Computed values

1. MgHg2S3(100) surface (space group Cmc2_1, no. 36), film 18.4 angstroms in thickness: r2SCAN surface energy 0.23 J/m²
2. AgCu9(100) surface (space group C2/m, no. 12), film 12.1 angstroms in thickness: r2SCAN+D4 (remark: doubtful: it includes the strain energy of another functional's geometry) surface energy 2.11 J/m²